[r2SCAN] Ag2F6Si [C2/m]: elastic constant C11 = 33.8 GPa, elastic constant C12 = 19.4 GPa, elastic constant C13 = 18.3 GPa, elastic constant C22 = 42.5 GPa, elastic constant C23 = 24.2 GPa, elastic constant C33 = 47.3 GPa
[r2SCAN+rVV10] C11H12OS2 [P-1]: elastic constant C45 = 2.9 GPa, elastic constant C46 = -3.0 GPa, elastic constant C56 = -5.1 GPa